Simulation summary

[r2SCAN] Nb2PtZn3 (space group P6_3/mmc, hexagonal): spectral width of the hyperbolic regime = 0.00 eV, interband ε2 averaged over 800–2500 nm = 50
[r2SCAN+U+rVV10] Cs6ZnCoO5 (space group Cm): cobalt site moment = 2.35 Bohr magnetons
[r2SCAN] CuAu2Sn4 (space group C2/m, monoclinic): E_f = 0.0 eV atom⁻¹
[r2SCAN+U] AgNi2TeO6 (space group P1, triclinic): NV (300 K) = 5.1e+19 per cm³, energy separation to the next valence band of the same spin = 0.47 eV, separation of the valence-band edges of the two spin channels = 0.25 eV